Σ9 (771)/(-5-57)[1-10] asymmetric tilt grain boundary in rock-salt MgO
functional: r²SCAN
remark: from thin grains and few k-points, so it can be tenths of an eV off; the two grains' band edges are offset, which narrows the gap
highest occupied level relative to the bulk valence band maximum: 1.03 eV
lowest empty level relative to the bulk conduction band minimum: -1.16 eV